Simulation summary

With r2SCAN, we obtain for CsUO2(NO3)3 (R-3c) a single-crystal elastic constant C11 of 13.6 GPa, a single-crystal elastic constant C12 of 11.1 GPa, a single-crystal elastic constant C13 of 6.0 GPa, a single-crystal elastic constant C33 of 28.4 GPa, a single-crystal elastic constant C44 of 3.9 GPa and a single-crystal elastic constant C14 of 0.2 GPa.